First-principles data

rSCAN predicts that RuV$_2$CoO$_6$ (space group R3, rhombohedral) (+1% isotropic strain within the (0001) plane) has a net magnetic moment of 0.50 μB/atom. DFT-PBEsol gives Cu2Mn2AsSb (space group P4mm) (-2.4% uniaxial strain along [001]) (remark: not the ground state) a net magnetic moment of 1.22 μB/atom. PBE+U predicts that RbAg7Co2O6 (space group C2/m) has a net magnetic moment of 0.00 μB/atom. DFT-PBEsol gives HfVCrN$_3$ (space group I4mm, tetragonal) (remark: doubtful) a net magnetic moment of 0.22 μB/atom. DFT-PBE predicts that Cu$_3$AgCo (space group Imm2, orthorhombic) (uniaxial strain ∥ [010]: -0.5%) has a net magnetic moment of 0.33 μB/atom. DFT-r2SCAN gives CrLaTeO$_6$ (space group P$\bar{3}$1c, trigonal) (uniaxial strain ∥ [11$\bar{2}$0]: +1.5%) a net magnetic moment of 0.33 μB/atom. DFT-PBEsol gives LiCaCrF6 (space group P-31c) (+2.25% shear strain between [1-100] and [0001]) a net magnetic moment of 0.33 μB/atom. BLYP predicts that NiPtRh$_6$ (space group P$\bar{6}$m2, hexagonal) has a net magnetic moment of 0.31 μB/atom. DFT (LDA) predicts that MnLi$_2$O$_2$ (space group P$\bar{3}$m1, trigonal) (uniaxial strain ∥ [0001]: +0.5%) has a net magnetic moment of 1.00 μB/atom. DFT (LDA) gives TiMoS2Te2 (space group P-6m2) (+0.75% biaxial strain in the (0001) plane) a net magnetic moment of 0.00 μB/atom. DFT-PBE gives Co$_6$V$_3$Nb$_2$Ti (space group P6$_3$mc, hexagonal) a net magnetic moment of 0.40 μB/atom. optB88-vdW gives PtReTe4 (space group P2/m) a net magnetic moment of 0.12 μB/atom. DFT-r2SCAN predicts that V$_3$Rb$_3$O$_8$ (space group P$\bar{3}$m1, trigonal) has a net magnetic moment of 0.14 μB/atom. WC gives FeRuBi$_2$O$_6$ (space group R3, rhombohedral) (-1.2% isotropic strain within the (0001) plane) a net magnetic moment of 0.40 μB/atom. DFT-PBEsol predicts that CoSi (space group Pmmn, orthorhombic) has a net magnetic moment of 0.19 μB/atom. DFT-PBEsol predicts that MnGe$_3$SSe$_3$ (space group Pm, monoclinic) has a net magnetic moment of 0.62 μB/atom. PBE+U predicts that Ag$_2$Cr$_6$NaO$_{12}$ (space group P$\bar{3}$, trigonal) has a net magnetic moment of 0.71 μB/atom. DFT-PBEsol predicts that CuDyTl$_2$Cl$_6$ (space group Fm$\bar{3}$m, cubic) (fixed Cs$_2$DyCuCl$_6$ cell) has a net magnetic moment of 0.50 μB/atom. DFT-PBEsol gives FeRhPdSn (space group F-43m) (at 15 GPa) a net magnetic moment of 0.80 μB/atom. DFT-PBE gives Bi$_4$NiSr (space group Pmma, orthorhombic) a net magnetic moment of 0.00 μB/atom. DFT-PBE predicts that MnScSr$_2$O$_5$F (space group Pmmm, orthorhombic) (remark: not the ground state) has a net magnetic moment of 0.30 μB/atom. PBE+U predicts that NiMn$_5$O$_8$ (space group P1, triclinic) has a net magnetic moment of 0.64 μB/atom. DFT-r2SCAN gives Ni$_6$Mg$_4$O$_{13}$ (space group Fmm2, orthorhombic) a net magnetic moment of 0.00 μB/atom. WC predicts that PtFe$_6$Ge (space group P4/mmm, tetragonal) (uniaxial strain ∥ [001]: -1.6%) has a net magnetic moment of 1.79 μB/atom. DFT-r2SCAN gives Co$_2$PdFe (space group I4/mmm, tetragonal) (+1.2% isotropic strain within the (001) plane) a net magnetic moment of 1.77 μB/atom. DFT (LDA) gives L10 PdMn (remark: not the ground state) a net magnetic moment of 2.17 μB/atom. DFT-PBEsol gives CoMnSr$_2$O$_6$ (space group P4/mmm, tetragonal) a net magnetic moment of 0.54 μB/atom. PBE+D2 predicts that antiperovskite ZnFe$_3$C has a net magnetic moment of 0.82 μB/atom. DFT-PBEsol predicts that antiperovskite InCo$_3$N (ferromagnetic (111) planes stacked antiferromagnetically) has a net magnetic moment of 0.00 μB/atom. DFT-PBE predicts that TiScO$_3$ (space group R$\bar{3}$c, rhombohedral) has a net magnetic moment of 0.20 μB/atom. DFT-r2SCAN predicts that Cr$_2$OSe (space group P$\bar{4}$m2, tetragonal) (remark: not the ground state) has a net magnetic moment of 1.48 μB/atom. DFT-r2SCAN predicts that NiPtFe (space group P3m1, trigonal) has a net magnetic moment of 1.32 μB/atom.